Calculated properties

| Crystal | Space group | Case | Method | Remark | Result |
|---|---|---|---|---|---|
| near-interface V_O, SiO$_{2}$ on Si-strained Si$_{0.75}$Ge$_{0.25}$(001) | - | 2.7 Å into the amorphous SiO2 from interface 1, at a site bonded to 2 Si | HISS | one site in one model; shallow levels aren't counted | charge state stable throughout the band gap of Si$_{0.75}$Ge$_{0.25}$ 0.00 e |
| clean Si(100)-p(2×2) surface with asymmetric dimers | - | surface Si atom (bonded to 3 Si, and to C of the adsorbate; 0.4 Å below the adsorbate-free surface's top heavy atom; one of 2 alike) beside intact adsorbed MgCp2, coverage 0.85 per nm² | r2SCAN+rVV10 | partly dissociated, with a bond stretched by over 18% | shortest Si–Si bond length 2.35 Å; largest bonded Si–Si distance 2.44 Å; bond length between surface Si and adsorbate C 2.05 Å |
| gaseous Pt(PMe3)4 | - | - | PBE0-D3(BJ) | - | electric dipole moment 0.00 D; E$_{HOMO}$ -4.53 eV; theoretical E$_{gap}$ (HOMO-LUMO) 4.20 eV; vibrational zero-point energy 1198.7 kJ/mol; S⦵(298 K) 787 J/(mol K); harmonic frequency of the strongest IR band 946 cm-1 |
| gas-phase abstraction Pt(acac)2 + H → Pt(CH3C(O)CHC(CH2)O)(acac) + H2 | - | acac: acetylacetonate | transition-state theory with Eckart tunneling on ωB97M-V//ωB97X-D3(BJ) | not checked against measurements | decadic logarithm of the reaction rate constant in cm³ per molecule per second at 100 °C in the high-pressure limit -14.3; decadic logarithm of the reaction rate constant in cm³ per molecule per second at 200 °C in the high-pressure limit -13.4; decadic logarithm of the reaction rate constant in cm³ per molecule per second at 300 °C in the high-pressure limit -12.9; decadic logarithm of the reaction rate constant in cm³ per molecule per second at 400 °C in the high-pressure limit -12.4 |
| aqueous conversion of [BF(OH)2] (trigonal planar, singlet) to [BF(OH)2(H2O)] (tetrahedral, singlet) | - | balanced by liquid water | ωB97M-V/SMD//B3LYP-D4 with no outer waters | not checked against measurements | standard Gibbs free energy change at 25 °C 24.7 kJ/mol |
| N_O in amorphous In-Ga-Zn-O (In:Ga:Zn = 4:1:1) | - | at an O site originally bonded to In at 2.08 Å, In at 2.12 Å, In at 2.13 Å, Fermi level at the conduction band minimum, against ½N2 and ½O2 | HISS | a learned potential made the glass; not checked against measurements, and a related check on crystals missed; a single hole may be bound too weakly; one site in one model | defect formation energy E^f[X^q] for q = 0 4.46 eV |
| a single Ru adatom on Ru(0001) with Mn in a quarter of its top layer | - | - | transition-state theory on PBEsol | not checked against measurements; the added element's arrangement is assumed | single-path hopping rate in the most favorable direction at 25 °C 290 s⁻¹; single-path hopping rate in the most favorable direction at 100 °C 31000 s⁻¹; single-path hopping rate in the most favorable direction at 250 °C 6.3e+06 s⁻¹; single-path hopping rate in the most favorable direction at 400 °C 1.2e+08 s⁻¹ |
| an O vacancy near the interface of amorphous Al2O3 on amorphous InGaZnO4 | - | 1.6 Å into the amorphous InGaZnO4 from interface 2, at a site bonded to 2 In + 2 Zn | hybrid DFT (HSE06) | one site in one model; a metastable level; the glass itself may hold the carrier; includes a wider rearrangement of the stack; this method missed its lab check | defect level (+1/0) above E$_{V}$ of a-InGaZnO$_{4}$ 2.23 eV; CTL (+1/0) depth below the a-InGaZnO$_{4}$ CBM 0.39 eV; defect level (+1/0) above E$_{V}$ of a-Al$_{2}$O$_{3}$ 2.12 eV; CTL (+1/0) depth below the a-Al$_{2}$O$_{3}$ CBM 3.32 eV |
| neutral Ca atom interacting with a neutral Cu atom in vacuum | - | lowest electronic state found, classical scattering by the repulsive part of the potential, by centre-of-mass energy | scalar-relativistic r2SCAN | not checked against measurements | momentum-transport cross section for collisions at 100 eV 3.19 Å²; momentum-transport cross section for collisions at 300 eV 1.90 Å²; momentum-transport cross section for collisions at 1000 eV 1.01 Å²; momentum-transport cross section for collisions at 3000 eV 0.506 Å² |
| 3C-carborundum | F$\bar{4}$3m, No. 216 | nickel at the carbon position (NiC), neutral, 1e20 defects/cm³ | r2SCAN + T-matrix and Boltzmann transport | this method missed its lab check | average phonon-defect relaxation rate 1/τ at 2 THz, mass mismatch only 0.20 ns⁻¹; average phonon-defect relaxation rate 1/τ at 3 THz, mass mismatch only 1.2 ns⁻¹; average phonon-defect relaxation rate 1/τ at 4 THz, mass mismatch only 5.4 ns⁻¹; average phonon-defect relaxation rate 1/τ at 6 THz, mass mismatch only 75 ns⁻¹; average phonon-defect relaxation rate 1/τ at 8 THz, mass mismatch only 130 ns⁻¹; average phonon-defect relaxation rate 1/τ at 12 THz, mass mismatch only 49 ns⁻¹ |
| gas-phase reaction TiCl3(NEtMe) → TiCl3 + NEtMe | - | - | r2SCAN-D4//PBE0-D3(BJ) | not checked against measurements | bond dissociation energy at 298 K (as an enthalpy) 308.8 kJ/mol |
| adsorbate-free Rh(111) | - | C atom (in C4O4W; bonded to O and W, and to 3 Rh of the surface) of reacted W(CO)6 (split into C4O4W (on Rh) and 2 × CO (on Rh)), coverage 1.01 per nm² | r2SCAN ΔSCF on r2SCAN+rVV10 geometries | its lab check passed, but had no case like this; other products may be lower | C 1s binding energy (referenced to the Fermi level, calibrated to one measured line) 285.32 eV |
| bare α-quartz SiO2(0001), closed by siloxane bridges | - | band of the C-H stretch of CH2 bonded to C and N (the higher in wavenumber of 2 such; one mode per cell) at the reacting site after the step Hf(NEtMe)4 → Hf(NEtMe)3* + NEtMe*, 1.4 nm² cell | r2SCAN+rVV10 | the product may have lower forms | mean internuclear distance r of the bonds taking part in the stretch 1.100 Å; interatomic force constant along the bond axis, from the Cartesian Hessian 27.7 eV/Å² |
| Si2N2O | Cmc21 | Cu on Si's site, charge +1, spin 2, about C1 symmetry, nucleus: N with 2 Si at 1.76 Å and 1 Cu at 1.85 Å, 1.85 Å from the atom with the most spin | PBEsol on HSE06 geometries | - | ¹⁴N isotropic hyperfine coupling constant 9.29 MHz; b(¹⁴N) in A∥ = a + 2b 4.13 MHz; ¹⁴N nuclear quadrupole coupling constant 1.15 MHz; spin-up minus spin-down electron count in the atom's Voronoi cell 0.659 electrons |
| tetragonal P42/nmc phase of HfO$_{2}$ with La (6.25% of cation sites) and Y (6.25% of cation sites), charge-balanced by vacancies on 3.12% of the O sublattice | - | stress-free, one quasi-random Hf28La2Y2O62 cell | DFT (r2SCAN) | not checked against measurements; the tetragonal cell is distorted, and is tetragonal only on average | shortest cell edge in the pseudocubic setting 5.129 Å; intermediate pseudocubic lattice constant 5.130 Å; largest pseudocubic lattice parameter 5.183 Å |
| rutile titanium(IV) oxide | - | aluminum at the titanium position (AlTi), charge +1, spin 1, about Cs symmetry, nucleus: O with 3 Ti at 1.95 to 1.96 Å, 2.73 Å from the atom with the most spin, mean of 4 alike | DD-PBE0 on HSE06 geometries | - | ¹⁷O Fermi contact term -1.53 MHz; ¹⁷O anisotropic HFCC A$_{aniso}$ (A∥ = A$_{iso}$ + 2A_aniso) -2.33 MHz; ¹⁷O NQCC 1.48 MHz; spin-up minus spin-down electron count in the atom's Voronoi cell 0.025 electrons |
| NH$_{2}$/NH-terminated amorphous Si$_{3}$N$_{4}$ (4.3 NH$_{2}$/nm², 4.3 NH/nm²) | - | reaction N-H* + HfCp(OMe)3 → N-Hf(C5H5)(OMe)2* + MeOH (HfCp(OMe)3 = (cyclopentadienyl)trimethoxohafnium) at a full inhibitor layer of acetic acid (bound by AcOH + NH2* → C2H3O2* + NH3; 4.3 per nm²), less one molecule per cell,, 1.16 nm² cell, gas at 10 Pa | transition-state theory on rev-vdW-DF2//r2SCAN+rVV10 | not checked against measurements; its edge-sharing tetrahedra may be unusually reactive; one patch of a glass that a learned potential made; the slab has a lower form; with estimated vibrations | Arrhenius activation energy E$_{a}$ with the adsorbed state as initial state, T = 250 °C 1.00 eV; lg(k/s⁻¹) for the reaction starting from the adsorbed state, 250 °C -1.7; log10 of the rate constant of the reverse reaction in s⁻¹ at 250 °C 11.1; log10 γ (γ = reaction probability per collision) at 250 °C -12.9 |
| Lu-substituted wurtzite GaN (16.7% cation-site substitution) | - | (0001) film at +3% biaxial strain, one quasi-random Ga40Lu8N48 cell, single domain | r2SCAN+rVV10 | - | piezoelectric tensor component e33 at fixed internal coordinates -0.69 C/m2; internal-strain term of e33 2.61 C/m2; frozen-ion elastic constant C33 368 GPa |
| neutral F atom interacting with a neutral Ru atom in vacuum | - | lowest electronic state found, classical scattering by the repulsive part of the potential, Ru striking F at rest, by laboratory energy | scalar-relativistic r2SCAN | not checked against measurements | nuclear stopping cross section per target atom at a projectile energy of 632 eV 457 eV Å²; nuclear stopping cross section per target atom at a projectile energy of 1896 eV 829 eV Å²; nuclear stopping cross section per target atom at a projectile energy of 6320 eV 1450 eV Å²; nuclear stopping cross section per target atom at a projectile energy of 18960 eV 2010 eV Å² |
| the gas-phase reaction HfI4 + Si(OH)(OSiH3)3 → Hf(OSi(OSiH3)3)I3 + HI | - | second reactant: a molecular model of a lone silanol; surface modeled: silica | PBE0-D3(BJ)//ωB97X-D3(BJ) | not checked against measurements; another of the model's groups binds in the highest saddle, which may lie too low | activation enthalpy at 298 K relative to the separated reactants on the singlet surface -20.7 kJ/mol |
| 0°-aligned H-MoTe$_{2}$ bilayer undergoing interlayer slip from AbA BcB to AbA CaC | - | at +4% biaxial strain, sites lettered from the bottom, anions in capitals | r2SCAN+rVV10 | not checked against measurements | Frenkel-Kontorova shear soliton energy 0.794 eV/nm; γ$_{DW}$ (tensile, Frenkel-Kontorova) 1.302 eV/nm; tensile domain-wall width w from the Frenkel-Kontorova (FK) model 4.98 nm |
| aqueous cleavage of the Si-O bond of SiF2-O in the ring SiF2O(SiH2O)2 (a cluster model of strained SiO2) by water | - | 3 further explicit waters, in pure water, associative path | ωB97M-V/SMD//B3LYP-D4 | this method missed its lab check | reactant-complex free energy at 25 °C, referenced to the free reactants 16.3 kJ/mol; ΔG‡(TS1) vs. separated reactants (Si–O formation, 25 °C) 35.7 kJ/mol; Gibbs free energy of the first intermediate (adduct) relative to the separated reactants at 25 °C 30.5 kJ/mol; Gibbs energy ΔG of transition state 2 (transfer of hydrogen) relative to the infinitely separated reactants at 25 °C 32.6 kJ/mol; ΔG of the second intermediate vs. separated reactants (adduct, 25 °C) 32.4 kJ/mol; Gibbs free energy of TS3 (Si-O bond cleavage and H transfer) relative to the separated reactants at 25 °C 36.3 kJ/mol |
| amorphous InGaZnO4 of low density (5.24 g/cm³) | - | Zn atom (bonded to 4 O; 3.68 Å from the defect) at an O vacancy (charge 0; the missing O was bonded to 1 Ga and 3 Zn; nearest metals Ga at 1.6 Å, Zn at 1.7 Å, Zn at 2.5 Å, Zn at 2.6 Å and Zn at 3.7 Å) | HSE06 on r2SCAN geometries | such values missed their lab check; a learned potential made the glass | ⁶⁷Zn quadrupolar coupling constant C_Q 20.4 MHz |
| the reaction Cu(acac)2* → Cu(acac)* + acac* on Al-terminated θ-CuAl2(001) precovered with 5.5 C2H5 per nm² | - | 1.83 nm² cell, acac: acetylacetonate | harmonic transition-state theory on r2SCAN+rVV10//rev-vdW-DF2 | the same calculation in rev-vdW-DF2 missed its lab check on clean surfaces' barriers; the surface itself rearranges; the layer rearranges into a higher form than its reference, and a lower one may exist; getting through the layer probably has a higher barrier; may be too fast, as any rise to the separated fragments isn't counted | log₁₀ of the reaction probability per gas-surface collision at 300 °C, without blocking by the layer -3.5 |
| the gas-phase dissociation WF3Cl2 → WF3Cl + Cl | - | - | B2GP-PLYP-D3(BJ)//ωB97X-D3(BJ) | not checked against measurements; a ground state's spin is unsure | bond dissociation energy at 0 K 3.42 eV |
| dissociative electron capture by gaseous H$_{2}$NCH$_{2}$CH$_{2}$NH$_{2}$ to give NH$_{2}$CH$_{2}$CH$_{2}$NH⁻ and atomic hydrogen | - | parent molecule: ethylenediamine | B2GP-PLYP-D3(BJ)//ωB97X-D3(BJ) | not checked against measurements | thermodynamic energy threshold E$_{thr}$ at 0 K 3.35 eV |
| gas-phase dissociative ionization e⁻ + AlH2(NHMe) → AlH2⁺ + NHMe + 2 e⁻ | - | - | r2SCAN-D4//ωB97X-D3(BJ) | not checked against measurements | thermodynamic energy threshold E$_{thr}$ at 0 K 11.34 eV |
| slab model of the monoclinic ZrO$_{2}$ (100) surface (P21/c, free-standing, 12 cation layers) | - | bare | r2SCAN+rVV10 | not checked against measurements; the k-mesh can miss a band edge | bulk-referenced electron affinity (average of the two surfaces) 3.62 eV |
| clean copper (111) surface | - | reaction HfCp(NMe2)3 → C11H22HfN3* + H* (by C-H scission; HfCp(NMe2)3 = (cyclopentadienyl)tris(dimethylamido)hafnium) at a full inhibitor layer of benzotriazole (bound by benzotriazole → C6H4N3* + ½ H2; 4.7 per nm²), less one molecule per cell,, 1.48 nm² cell, gas at 10 Pa | transition-state theory on rev-vdW-DF2//r2SCAN+rVV10 | not checked against measurements; a product has no bond to the surface, and might desorb; the inhibitors move aside, over an unknown barrier; with estimated vibrations | log10 of the net rate per site in s⁻¹ at 150 °C, for this reaction in the absence of competing ones -22.1; log10 of the net rate per site in s⁻¹ at 250 °C, for this reaction in the absence of competing ones -18.4; log10 of the net rate per site in s⁻¹ at 350 °C, for this reaction in the absence of competing ones -15.8 |
| bare TiN(100) | - | reaction Hf(NMe2)4 → C8H23HfN4* + H* (by C-H scission, on the surface's metal atoms; Hf(NMe2)4 = tetrakis(dimethylamido)hafnium) at a full inhibitor layer of pyridine (bound by pyridine → C5H4N* + ½ H2; 4.5 per nm²), less one molecule per cell,, 1.78 nm² cell | optB88-vdW//r2SCAN+rVV10 | not checked against measurements; a higher saddle may lie on the way; its electronic state is in doubt | activation barrier relative to the adsorbed state 2.39 eV |
| alpha-Ga2O3 | R-3c | B on Ga's site | DD-RSH-CAM | this charge state isn't settled | nearest-neighbour distance d$_{NN}$ of B (neighbour: O), charge 0 1.40 Å; off-center distance of the B dopant, charge state 0 0.83 Å |
| reaction Cl$_{2}$ + In(OH)$_{2}$(AsH$_{2}$)(H$_{2}$O) → AsH$_{2}$Cl + InCl(OH)$_{2}$(H$_{2}$O) in aqueous solution | - | undissociated molecules at 1 mol/L in pure water, no explicit solvent | LC-ωPBE-D3(BJ)/SMD//B3LYP-D4 | checked against only a few measurements | Gibbs free energy of reaction at 25 °C -265.0 kJ/mol |